Computed values

Formula, System, Method, Remark, Lower limit of log10 of the uptake rate on Cu(111) over that on SiO2 (150 °C), Lower limit of log10 of the uptake rate on Cu(111) over that on SiO2 (250 °C), Upper limit of log10 of the uptake rate on Cu(111) over that on SiO2 (150 °C), Upper limit of log10 of the uptake rate on Cu(111) over that on SiO2 (250 °C)
Cu(111) (clean) vs. a-SiO2 (4.1 OH nm⁻²), "initial uptake of AlCl3 after the inhibitor (dimethylamino)trimethylsilane (100 Pa; a layer with a one-molecule gap in each cell wherever it stays), partial pressure of the precursor: 10 Pa", transition-state theory on optB88-vdW//r2SCAN+rVV10 (no better than guessing on published processes), "r2SCAN+rVV10 missed its lab check on sticking probabilities; first steps on ideal surfaces, not a film's selectivity; one patch of a glass that a learned potential made; the limits are for a further step that takes 1 s or no time; the reference surface relaxed to a lower form; the slab has a lower form; this approach missed its lab check on selectivity; uptake on Cu(111) may be too high; uptake on SiO2 may be too high", -3.8, -6.1, 0.0, 0.0